Simulation summary

[r2SCAN + SOC] CsTl₂MnBr₅ (I4/mcm): Mn orbital moment for magnetization along the c axis = 0.012 μ_B, orbital contribution to the Mn magnetic moment with spins oriented along the a axis = 0.016 μ_B